Computed values

Y3ScO6 (R3)
functional: r2SCAN+rVV10
density: 4.96 g/cm³
energy above competing phases: 57 meV/atom
cohesive energy: 7.30 eV/atom